DFT results

1. Zr2MnIr2NiAl2 [P-4m2, #115], Mo_Zr, 1 in 8: DFT-r2SCAN N(E) within ~0.4 eV of E_F 0.418 states/eV per atom
2. Cr8Rh [I4/mmm, #139]: DFT-r2SCAN N(E) within ~0.2 eV of E_F 0.910 states/eV per atom